Within r2SCAN shifted to the HSE06 gap, LiLaF4 in I41/a is found to have a threshold energy for direct absorption of 1 per micrometer of 9.93 eV, a computed blueshift of the absorption onset from the bandgap of 0.00 eV, a threshold energy for direct absorption of 10 per micrometer of 9.97 eV, an α_dir(589 nm) of 0.00 per μm and an ideal PCE at 0.5 μm absorber thickness (direct transitions only) of 0.0 %.

Sr3Pm2UP6 in C2/m was studied in r2SCAN+rVV10, where its hole effective mass perpendicular to the bc plane equals 0.77 m0, its hole effective mass along b equals 1.6 m0 and its c-axis hole effective mass equals 1.9 m0.